DFT results

| compound | space group | case | theory | result |
|---|---|---|---|---|
| galaxite (manganese aluminate) | - | - | SCAN | net magnetic moment μ 0.00 μB per atom |
| ReN2 | P21/c | (110) surface | r2SCAN | vacuum work function 5.73 eV |
| ZrNb2O6 | P42/mnm | no spin | r2SCAN | mass per unit volume 5.64 g cm⁻³; cohesive energy per atom 6.98 eV/atom |
| Sn2Li6O7 | P-1 | - | derived from DFT (r2SCAN) | energy gap Eg of the r²SCAN calculation used as input to G₀W₀ 3.57 eV |
| murdochite-type MnMg6O8 | - | - | r2SCAN, for its lowest face | surface energy 1.14 J/m^2 |
| Ag3AlF6 (silver hexafluoroaluminate) | C2/m | - | HSE06 | calculated direct band gap 3.30 eV |
| Li2AgF3 | P-3m1 | - | AFQMC on cohesion (against r2SCAN+rVV10) | auxiliary-field quantum Monte Carlo correction to the cohesive energy -0.12 eV/atom |
| Ti2HfC3 | Immm | double counting: fixed, bands: pbesol, kelvin: 600 | PBEsol+DMFT at 600 K with a fixed double counting, paramagnetic | DMFT spectral gap in the paramagnetic state 0.0 eV; DFT+DMFT mass enhancement factor 1.03; coefficient of the T-linear electronic heat capacity per formula unit in DMFT 2.2 mJ/(mol K²); largest PM-state long-lived site magnetic moment along one axis calculated with DMFT 0.03 Bohr magnetons; largest DMFT instantaneous local moment m_inst along the spin quantisation axis 1.48 Bohr magnetons |